dimerized Ge(100)-(2×1), θ(H) = 1 ML, one H on every dimer atom, reaction Ge-H* + SiH2Cl2 → Ge-SiH2Cl* + HCl (ligand exchange on a hydrogen-ended surface), 1.28 nm² cell; r²SCAN+rVV10; product-state bond length of the newly formed Si–Ge bond 2.37 angstrom